Calculated properties

According to r²SCAN, Ti and Zr on each other's sites in Pb2ZrTiO6 (P4mm) (charge: 0) has a total energy change on exchanging the positions of two nearby atoms of 0.32 eV.
At the HSE06 level, Mg on In's site next to P on In's site in zinc-blende InP (F-43m) shows a binding energy of the complex for Mg_In[-1] + P_In[+2] → (Mg_In-P_In)[+1] (> 0 is attractive) of 0.60 eV, a binding energy of the complex for Mg_In[-1] + P_In[+1] → (Mg_In-P_In)[0] (> 0 is attractive) of 0.38 eV and a binding energy of the complex for Mg_In[-1] + P_In[0] → (Mg_In-P_In)[-1] (> 0 is attractive) of 0.16 eV.
According to r²SCAN with HSE06 band edges, C on the W site (C_W) in tungsten(VI) oxide (WO₃) (P2₁/c) (in the growth that favours it most) has a defect formation energy at the valence band maximum (q = +2) of 0.44 eV, a defect formation energy at the valence band maximum (q = +1) of 3.09 eV, a defect formation energy at the valence band maximum (q = 0) of 4.89 eV, a defect formation energy at the valence band maximum (q = -1) of 6.12 eV and a defect formation energy at the valence band maximum (q = -2) of 7.39 eV.
According to r²SCAN with HSE06 band edges, the H interstitial (Hᵢ) in SrSc₂(SeO₃)₄ (P1̄) has a PL FWHM (300 K, hole capture, initial charge -1) of 0.73 eV.
According to r²SCAN with HSE06 band edges, the H interstitial (Hᵢ) in BaSr₄Au₂O₈ (I4/mmm) (in the growth that favours it most) has a defect formation energy at the valence band maximum (q = +1) of -0.41 eV, a defect formation energy at the valence band maximum (q = 0) of 1.69 eV and a defect formation energy at the valence band maximum (q = -1) of 4.25 eV.
According to r²SCAN with HSE06 band edges, La on Ba's site in Ba3ZnNb2O9 (P-3m1) (site 1a at 0 0 0) (remark: further charges may be stable) has a number of unpaired spins in charge state +1 of 0.00 and a number of unpaired spins in charge state 0 of 1.
At the HSE06 level, the (001) face of Na₂LiAlF₆ (P2₁/c) (outermost layer half a layer of Na, subsurface F, from the bulk band edges) shows an EA of -0.8 eV.
At the HSE06 level, the Al-La pair (Al_Zr–La_Hf) in HZO (HfZrO₄) (Pc) (an ordered alloy) (remark: the host may rearrange around Al_Zr–La_Hf(+2); shallow levels aren't counted) shows a maximum stable defect charge q of 2 e.
According to r²SCAN, the (100) surface of Ag4OF2 (C2/m) (ending in half a plane of F over 2 Ag) has a work function Φ of 6.7 eV.
According to r²SCAN with HSE06 band edges, Mg on the Ca site (Mg_Ca) in calcium metaphosphate (CaP₂O₆) (Cc) (site 4a at -0.0 0.43 0.51) has a number of unpaired spins in charge state +1 of 1, a number of unpaired spins in charge state 0 of 0.00 and a number of unpaired spins in charge state -2 of 0.00.
According to r²SCAN, the (111) face of LiCu₂Si (Fm3̄m) (outermost layer half a layer of Li, subsurface Cu) has a work function Φ of 3.2 eV.
According to HSE06, N on the O site (N_O) in TiSn₇O₁₆ (Immm) (site 8l at 0 0.19 0.12) (remark: further charges may be stable) has an E(0/-1) - E_VBM of 2.06 eV and an E_CBM - E(0/-1) of 1.33 eV.